Simulation summary

monoclinic FeNiSb4 (iron nickel antimonide) (space group P21, monoclinic), no spin by r2SCAN -> E_f -0.02 eV/atom
tetragonal TlBa2Cr2F11 (thallium barium chromium fluoride) (space group I4/mmm, tetragonal), (101) slab by r2SCAN+U (remark: may be polar) -> γ_surf 0.47 J/m^2